DFT results

The (100) facet of lanthanum tantalum nitride LaTaN3 (No. 14) was studied in DFT-r2SCAN (remark: may be polar), where its surface energy equals 1.22 J m-2.